Simulation summary

We ran r2SCAN on Pd9PtZn2 [P4/mmm] and found that its shortest Pd–Pd bond length is 2.73 Å, its shortest Pd–Zn bond length is 2.73 Å and its shortest Pd–Pt bond length is 2.74 Å. When LiVFeSi [No. 216] is calculated with r2SCAN, the energy spacing of the two uppermost valence bands is 0.00 eV. We ran r2SCAN on TiW [No. 129] and found that its reflectivity for light of wavelength 450 nm is 51 %, its reflectivity for light of wavelength 550 nm is 55 %, its reflectivity for light of wavelength 633 nm is 56 % and its reflectivity for light of wavelength 650 nm is 56 %. We ran r2SCAN+rVV10 on ordered SnSe₀.₇₅S₀.₂₅ [No. 6] and found that its Sn 5s orbital occupancy per atom is 1.8, its normalized first moment of the occupied Sn 5s projected density of states about the VBM is -5.90 eV, its Sn 5p orbital occupancy per atom is 1.8, its Se 4p orbital occupancy per atom is 4.5, its normalized first moment of the occupied Se 4p projected density of states about the VBM is -2.96 eV and its S 3p orbital occupancy per atom is 4.6. We ran r2SCAN on Mg₂PtAg [No. 123] and found that its Re εr at 633 nm wavelength is -14 and its imaginary part of the dielectric constant at a wavelength of 633 nm is 9.4. When Sr₃B₆O₁₁(OH)₂ [No. 2] is calculated with r2SCAN, the G-modulus is 43.9 GPa, the Young's modulus is 113 GPa, the Poisson ratio is 0.29, the ρ is 3.57 g/cc, the bulk modulus (K) is 88.0 GPa and the AU is 0.64. We ran r2SCAN on Sc₆Rh₂Ga [No. 71] and found that its imaginary dielectric function ε2 (interband only) at 0.5 eV is 55, its imaginary dielectric function ε2 (interband only) at 0.75 eV is 48, its imaginary dielectric function ε2 (interband only) at 1 eV is 42, its imaginary dielectric function ε2 (interband only) at 1.25 eV is 33, its imaginary dielectric function ε2 (interband only) at 1.5 eV is 27 and its imaginary dielectric function ε2 (interband only) at 2 eV is 19. We ran r2SCAN+rVV10 on Rb₄AuICl₂ [No. 10] and found that its electron effective mass is 0.77 m_0. When Bi₃GaSe₆ [No. 36] is calculated with r2SCAN+rVV10, the energy above the ground-state hull is 62 meV/atom, the atomization energy per atom is 3.13 eV per atom, the ρ is 7.01 g/cc and the energy of formation including the spin-orbit interaction is -0.355 eV per atom. When CuMn₂GeS₄ [No. 121] is calculated with r2SCAN, the Cu 3d contribution to N(EF) in states per eV per Cu atom is 0.023, the Mn 3d contribution to N(EF) in states per eV per Mn atom is 0.029, the Ge 4s contribution to N(EF) in states per eV per Ge atom is 0.077, the Ge 4p contribution to N(EF) in states per eV per Ge atom is 0.003 and the S 3p contribution to N(EF) in states per eV per S atom is 0.038. When Na₃Li₃CoCl₈ [No. 166] is calculated with HSE06, the max. abs. magnetic moment per Co atom (within atomic spheres) is 2.70 μ_B. We ran r2SCAN on CaB₂C₂ [No. 140] and found that its hole effective mass mh* in the (001) plane is 0.45 m_0 and its hole effective mass along the c axis is 0.85 m_0.